First-principles data

GGA-PBEsol predicts that Ge single adatom on wurtzite-structure ZnO (10-10), no adsorbates (remark: the same calculation in r2SCAN+rVV10 missed its lab check on barriers; the adatom is metastable, as it's lower once it enters or rearranges the surface) has a ΔE_hop, easy direction of 0.139 eV and a ΔE_hop, second easiest direction of 1.254 eV.
r2SCAN+rVV10 predicts that one adsorbed Mg atom on an Au(111) substrate (remark: this method missed its lab check on barriers) has a ΔE_hop, easy direction of 0.053 eV and a surface exchange barrier of 0.633 eV.
r2SCAN+rVV10 gives a single W adatom on a coherently strained Re bilayer on a substrate of Ru(0001) (remark: not checked against measurements; the added element's arrangement is assumed) a ΔE_hop, easy direction of 0.405 eV.
GGA-PBEsol predicts that a single Ni adatom on Si(100)-(2×1), with one OH and one H on each dimer, and every OH on the same side of the row (remark: the same calculation in r2SCAN+rVV10 missed its lab check on barriers; it lies within the top layers, so is no ordinary adatom; the saddle lies beneath the surface) has a ΔE_hop, easy direction of 0.811 eV.
RPBE predicts that one adsorbed Bi atom on an Zr(0001) substrate (remark: the same calculation in r2SCAN+rVV10 missed its lab check on barriers; the program warned about an electronic state; the slab's magnetism may be an artefact) has a ΔE_hop, easy direction of 0.032 eV.
GGA-PBEsol gives a single Mn adatom on monolayer h-BN (remark: the same calculation in r2SCAN+rVV10 missed its lab check on barriers; the search for paths was incomplete) a ΔE_hop, easy direction of 0.003 eV.
r2SCAN+rVV10 predicts that one adsorbed Cl atom on an Pt(100) substrate (remark: this method missed its lab check on barriers) has a ΔE_hop, easy direction of 0.258 eV.
GGA-PBEsol predicts that one Co adatom on 0.25 ML C/Ir(111) (remark: not checked against measurements; the added element's arrangement is assumed) has a ΔE_hop, easy direction of 1.821 eV.
RPBE gives a lone iron adatom on Fe(110) (remark: the same calculation in r2SCAN+rVV10 missed its lab check on barriers) a ΔE_hop, easy direction of 0.235 eV.
RPBE predicts that one adsorbed Fe atom on an Pd(111) substrate (remark: the same calculation in r2SCAN+rVV10 missed its lab check on barriers; the slab's magnetism may be an artefact) has a ΔE_hop, easy direction of 0.134 eV.
rev-vdW-DF2 gives a single Ti adatom on bare CoSi2(111), ending in a Si-Co-Si trilayer (remark: the same calculation in r2SCAN+rVV10 missed its lab check on barriers) a ΔE_hop, easy direction of 1.537 eV.
rev-vdW-DF2 gives a single Ti atom adsorbed on clean RuAl(110) (remark: the same calculation in r2SCAN+rVV10 missed its lab check on barriers) a ΔE_hop, easy direction of 1.197 eV and a ΔE_hop, second easiest direction of 1.278 eV.
RPBE predicts that one adsorbed Hf atom on an Ta(100) substrate (remark: the same calculation in r2SCAN+rVV10 missed its lab check on barriers) has a ΔE_hop, easy direction of 0.578 eV.
r2SCAN+rVV10 gives a single Sb atom adsorbed on clean GaN(10-10) (remark: this method missed its lab check on barriers; the search for paths was incomplete; a saddle lies slightly off the traced path; assumes that the spin changes freely along the path) a ΔE_hop, easy direction of 0.912 eV and a ΔE_hop, second easiest direction of 1.618 eV.
r2SCAN+rVV10 predicts that a lone Pt adatom on an octahedrally coordinated (1T) HfSe2 monolayer (remark: this method missed its lab check on barriers) has a ΔE_hop, easy direction of 0.603 eV.
GGA-PBEsol gives a single Au adatom on monolayer WS2 under 1.5% of biaxial tension (remark: the same calculation in r2SCAN+rVV10 missed its lab check on barriers) a ΔE_hop, easy direction of 0.009 eV.